Computed values

amorphous InGaZnO<sub>4</sub> surface at a coverage of 6.9 OH per nm², Cl atom (in Cl3Ti; bonded to Ti, and to Ga of the surface) of the adsorbed product of the step O-H* + TiCl4 → O-TiCl3* + HCl, adsorbate coverage of 0.86 per nm² by r2SCAN on r2SCAN+rVV10 geometries (remark: one small patch, and a learned potential made the glass; the surface is metastable, as it has a lower form; the product may have lower forms) => initial-state Bader charge of Cl (no core hole) -0.61 e, Q<sub>Bader</sub> of Cl (final state, incl. core-hole charge) 0.06 e, extra electrons in the adsorbate's Bader volumes with the core hole relative to the ground state (overestimate of charge transfer) 0.24
hydroxylated (0001) surface of wurtzite ZnO with 5.6 bridging OH groups per nm², Cl atom (in Cl3Zr; bonded to Zr, and to Zn of the surface; one of 2 alike) of the adsorbed product of the step O-H* + ZrCl4 → O-ZrCl3* + HCl, adsorbate coverage of 0.92 per nm² by r2SCAN on r2SCAN+rVV10 geometries (remark: the slab has an unscreened polarization field; the product may have lower forms) => initial-state Bader charge of Cl (no core hole) -0.69 e, Q<sub>Bader</sub> of Cl (final state, incl. core-hole charge) 0.02 e, extra electrons in the adsorbate's Bader volumes with the core hole relative to the ground state (overestimate of charge transfer) 0.21, range of initial-state Cl 2p3/2 core-level shifts among like atoms (max − min) 0.19 eV